Calculated properties

TaMo₃B₂C₂ in Amm2, No. 38 was studied in r2SCAN, where its ε_2 at 3 eV excluding the intraband (Drude) term equals 19 and its ε_2 at 5 eV excluding the intraband (Drude) term equals 13.

V6IrPt in Pm-3 was studied in r2SCAN, where its ε_2 at 3 eV excluding the intraband (Drude) term equals 17 and its ε_2 at 5 eV excluding the intraband (Drude) term equals 8.8.

intermetallic Pd₅Cu₄Ga in P4/mmm, No. 123 was studied in r2SCAN, where its ε_2 at 3 eV excluding the intraband (Drude) term equals 9.2 and its ε_2 at 5 eV excluding the intraband (Drude) term equals 5.0.

Within r2SCAN, intermetallic Mg₃IrPd₂In₃ in P6̄2m, No. 189 is found to have an ε_2 at 3 eV excluding the intraband (Drude) term of 10 and an ε_2 at 5 eV excluding the intraband (Drude) term of 6.0.

Within r²SCAN+rVV10, Ni₅SiS₂ in I4/mmm, No. 139 is found to have an ε_2 at 0.5 eV excluding the intraband (Drude) term of 48, an ε_2 at 0.75 eV excluding the intraband (Drude) term of 23, an ε_2 at 1 eV excluding the intraband (Drude) term of 32, an ε_2 at 1.25 eV excluding the intraband (Drude) term of 30, an ε_2 at 1.5 eV excluding the intraband (Drude) term of 35 and an ε_2 at 2 eV excluding the intraband (Drude) term of 24.

intermetallic Y₃Zn₂Al in P4/mmm, No. 123 was studied in r2SCAN, where its ε_2 at 0.5 eV excluding the intraband (Drude) term equals 15, its ε_2 at 0.75 eV excluding the intraband (Drude) term equals 10, its ε_2 at 1 eV excluding the intraband (Drude) term equals 15, its ε_2 at 1.25 eV excluding the intraband (Drude) term equals 20, its ε_2 at 1.5 eV excluding the intraband (Drude) term equals 25 and its ε_2 at 2 eV excluding the intraband (Drude) term equals 23.

Within r2SCAN, hafnium iron antimonide (HfFeSb) in F4̄3m, No. 216 is found to have an ε_2 at 0.5 eV excluding the intraband (Drude) term of 18, an ε_2 at 0.75 eV excluding the intraband (Drude) term of 5.1, an ε_2 at 1 eV excluding the intraband (Drude) term of 5.2, an ε_2 at 1.25 eV excluding the intraband (Drude) term of 6.5, an ε_2 at 1.5 eV excluding the intraband (Drude) term of 3.4 and an ε_2 at 2 eV excluding the intraband (Drude) term of 13.

Nb2PdS6 in C2/m was studied in r²SCAN+rVV10, where its ε_2 at 0.5 eV excluding the intraband (Drude) term equals 2.2, its ε_2 at 0.75 eV excluding the intraband (Drude) term equals 4.5, its ε_2 at 1 eV excluding the intraband (Drude) term equals 5.7, its ε_2 at 1.25 eV excluding the intraband (Drude) term equals 5.3, its ε_2 at 1.5 eV excluding the intraband (Drude) term equals 4.6 and its ε_2 at 2 eV excluding the intraband (Drude) term equals 7.0.

calcium copper arsenide (CaCu₄As₂) in R3̄m, No. 166 was studied in r2SCAN, where its ε_2 at 3 eV excluding the intraband (Drude) term equals 12 and its ε_2 at 5 eV excluding the intraband (Drude) term equals 7.5.

ordered Zr₀.₈Ti₀.₂Fe in P4/mmm, No. 123 was studied in r2SCAN, where its ε_2 at 3 eV excluding the intraband (Drude) term equals 17 and its ε_2 at 5 eV excluding the intraband (Drude) term equals 11.

Within r2SCAN, intermetallic ZrRhIrIn in F4̄3m, No. 216 is found to have an ε_2 at 3 eV excluding the intraband (Drude) term of 19 and an ε_2 at 5 eV excluding the intraband (Drude) term of 12.

intermetallic Sc₂Pd₃Zn₂ in C2/m, No. 12 was studied in r2SCAN, where its ε_2 at 3 eV excluding the intraband (Drude) term equals 8.2 and its ε_2 at 5 eV excluding the intraband (Drude) term equals 11.

Within r2SCAN, intermetallic La₄Cu in I4/m, No. 87 is found to have an ε_2 at 3 eV excluding the intraband (Drude) term of 8.7 and an ε_2 at 5 eV excluding the intraband (Drude) term of 3.9.

intermetallic TiAuZn₆ in P4/mmm, No. 123 was studied in r2SCAN, where its ε_2 at 0.5 eV excluding the intraband (Drude) term equals 30, its ε_2 at 0.75 eV excluding the intraband (Drude) term equals 31, its ε_2 at 1 eV excluding the intraband (Drude) term equals 34, its ε_2 at 1.25 eV excluding the intraband (Drude) term equals 31, its ε_2 at 1.5 eV excluding the intraband (Drude) term equals 28 and its ε_2 at 2 eV excluding the intraband (Drude) term equals 29.

Within r2SCAN, MgRhPt6 in P4/mmm is found to have an ε_2 at 0.5 eV excluding the intraband (Drude) term of 115, an ε_2 at 0.75 eV excluding the intraband (Drude) term of 75, an ε_2 at 1 eV excluding the intraband (Drude) term of 57, an ε_2 at 1.25 eV excluding the intraband (Drude) term of 46, an ε_2 at 1.5 eV excluding the intraband (Drude) term of 38 and an ε_2 at 2 eV excluding the intraband (Drude) term of 25.

Within r2SCAN, barium zinc germanide (Ba₃Zn₃Ge₂) in Cmcm, No. 63 is found to have an ε_2 at 0.5 eV excluding the intraband (Drude) term of 21, an ε_2 at 0.75 eV excluding the intraband (Drude) term of 20, an ε_2 at 1 eV excluding the intraband (Drude) term of 18, an ε_2 at 1.25 eV excluding the intraband (Drude) term of 17, an ε_2 at 1.5 eV excluding the intraband (Drude) term of 19 and an ε_2 at 2 eV excluding the intraband (Drude) term of 15.

intermetallic WMnRh₆ in P4/mmm, No. 123 was studied in r2SCAN, where its ε_2 at 0.5 eV excluding the intraband (Drude) term equals 83, its ε_2 at 0.75 eV excluding the intraband (Drude) term equals 60, its ε_2 at 1 eV excluding the intraband (Drude) term equals 56, its ε_2 at 1.25 eV excluding the intraband (Drude) term equals 55, its ε_2 at 1.5 eV excluding the intraband (Drude) term equals 46 and its ε_2 at 2 eV excluding the intraband (Drude) term equals 50.

Within r2SCAN, Zn2Ga5Al2 in Ima2 is found to have an ε_2 at 0.5 eV excluding the intraband (Drude) term of 236, an ε_2 at 0.75 eV excluding the intraband (Drude) term of 121, an ε_2 at 1 eV excluding the intraband (Drude) term of 90, an ε_2 at 1.25 eV excluding the intraband (Drude) term of 66, an ε_2 at 1.5 eV excluding the intraband (Drude) term of 55 and an ε_2 at 2 eV excluding the intraband (Drude) term of 33.

HfGeS in I4/mmm was studied in r2SCAN, where its ε_2 at 0.5 eV excluding the intraband (Drude) term equals 7.1, its ε_2 at 0.75 eV excluding the intraband (Drude) term equals 4.7, its ε_2 at 1 eV excluding the intraband (Drude) term equals 4.8, its ε_2 at 1.25 eV excluding the intraband (Drude) term equals 5.9, its ε_2 at 1.5 eV excluding the intraband (Drude) term equals 6.6 and its ε_2 at 2 eV excluding the intraband (Drude) term equals 7.9.

Within r2SCAN, Cu3Ag in P4/nmm is found to have an ε_2 at 0.5 eV excluding the intraband (Drude) term of 18, an ε_2 at 0.75 eV excluding the intraband (Drude) term of 15, an ε_2 at 1 eV excluding the intraband (Drude) term of 5.6, an ε_2 at 1.25 eV excluding the intraband (Drude) term of 2.5, an ε_2 at 1.5 eV excluding the intraband (Drude) term of 1.6 and an ε_2 at 2 eV excluding the intraband (Drude) term of 6.0.

Within r2SCAN, intermetallic Nb₃Mn₂Ru in P4/mmm, No. 123 is found to have an ε_2 at 0.5 eV excluding the intraband (Drude) term of 53, an ε_2 at 0.75 eV excluding the intraband (Drude) term of 32, an ε_2 at 1 eV excluding the intraband (Drude) term of 27, an ε_2 at 1.25 eV excluding the intraband (Drude) term of 27, an ε_2 at 1.5 eV excluding the intraband (Drude) term of 30 and an ε_2 at 2 eV excluding the intraband (Drude) term of 42.

Within r2SCAN, palladium silver antimonide (Pd₃AgSb₈) in R3̄, No. 148 is found to have an ε_2 at 3 eV excluding the intraband (Drude) term of 17 and an ε_2 at 5 eV excluding the intraband (Drude) term of 4.5.

Within r2SCAN, LaMn2P2 in I4/mmm is found to have an ε_2 at 0.5 eV excluding the intraband (Drude) term of 8.2, an ε_2 at 0.75 eV excluding the intraband (Drude) term of 17, an ε_2 at 1 eV excluding the intraband (Drude) term of 15, an ε_2 at 1.25 eV excluding the intraband (Drude) term of 16, an ε_2 at 1.5 eV excluding the intraband (Drude) term of 13 and an ε_2 at 2 eV excluding the intraband (Drude) term of 14.

molybdenum nickel carbide (Mo₆Ni₆C) in Fd3̄m, No. 227 was studied in r2SCAN, where its ε_2 at 0.5 eV excluding the intraband (Drude) term equals 173, its ε_2 at 0.75 eV excluding the intraband (Drude) term equals 106, its ε_2 at 1 eV excluding the intraband (Drude) term equals 65, its ε_2 at 1.25 eV excluding the intraband (Drude) term equals 53, its ε_2 at 1.5 eV excluding the intraband (Drude) term equals 46 and its ε_2 at 2 eV excluding the intraband (Drude) term equals 31.

Within r2SCAN, ZrB12 in Fm-3m is found to have an ε_2 at 0.5 eV excluding the intraband (Drude) term of 13, an ε_2 at 0.75 eV excluding the intraband (Drude) term of 8.0, an ε_2 at 1 eV excluding the intraband (Drude) term of 7.4, an ε_2 at 1.25 eV excluding the intraband (Drude) term of 9.2, an ε_2 at 1.5 eV excluding the intraband (Drude) term of 4.5 and an ε_2 at 2 eV excluding the intraband (Drude) term of 2.8.

Within r²SCAN+rVV10, In2SnBi in Pmmn is found to have an ε_2 at 3 eV excluding the intraband (Drude) term of 8.3 and an ε_2 at 5 eV excluding the intraband (Drude) term of 3.2.

cerium ruthenium silicide (CeRu₂Si₂) in I4/mmm, No. 139 was studied in r2SCAN, where its ε_2 at 3 eV excluding the intraband (Drude) term equals 11 and its ε_2 at 5 eV excluding the intraband (Drude) term equals 10.

intermetallic La₅ScIn₆ in Immm, No. 71 was studied in r2SCAN, where its ε_2 at 0.5 eV excluding the intraband (Drude) term equals 33, its ε_2 at 0.75 eV excluding the intraband (Drude) term equals 46, its ε_2 at 1 eV excluding the intraband (Drude) term equals 46, its ε_2 at 1.25 eV excluding the intraband (Drude) term equals 38, its ε_2 at 1.5 eV excluding the intraband (Drude) term equals 30 and its ε_2 at 2 eV excluding the intraband (Drude) term equals 23.

Sr2IrPdAl4 in Amm2 was studied in r2SCAN, where its ε_2 at 0.5 eV excluding the intraband (Drude) term equals 57, its ε_2 at 0.75 eV excluding the intraband (Drude) term equals 44, its ε_2 at 1 eV excluding the intraband (Drude) term equals 26, its ε_2 at 1.25 eV excluding the intraband (Drude) term equals 21, its ε_2 at 1.5 eV excluding the intraband (Drude) term equals 16 and its ε_2 at 2 eV excluding the intraband (Drude) term equals 8.3.

Within r2SCAN, intermetallic VMnNiPt in Pmmm, No. 47 is found to have an ε_2 at 0.5 eV excluding the intraband (Drude) term of 24, an ε_2 at 0.75 eV excluding the intraband (Drude) term of 19, an ε_2 at 1 eV excluding the intraband (Drude) term of 22, an ε_2 at 1.25 eV excluding the intraband (Drude) term of 29, an ε_2 at 1.5 eV excluding the intraband (Drude) term of 33 and an ε_2 at 2 eV excluding the intraband (Drude) term of 52.

Within r2SCAN, intermetallic YCu₄In₆ in I4̄2m, No. 121 is found to have an ε_2 at 0.5 eV excluding the intraband (Drude) term of 71, an ε_2 at 0.75 eV excluding the intraband (Drude) term of 62, an ε_2 at 1 eV excluding the intraband (Drude) term of 50, an ε_2 at 1.25 eV excluding the intraband (Drude) term of 38, an ε_2 at 1.5 eV excluding the intraband (Drude) term of 36 and an ε_2 at 2 eV excluding the intraband (Drude) term of 33.

Within r2SCAN, intermetallic Hf₂Zr₇ in P6̄2m, No. 189 is found to have an ε_2 at 0.5 eV excluding the intraband (Drude) term of 64, an ε_2 at 0.75 eV excluding the intraband (Drude) term of 57, an ε_2 at 1 eV excluding the intraband (Drude) term of 43, an ε_2 at 1.25 eV excluding the intraband (Drude) term of 41, an ε_2 at 1.5 eV excluding the intraband (Drude) term of 34 and an ε_2 at 2 eV excluding the intraband (Drude) term of 28.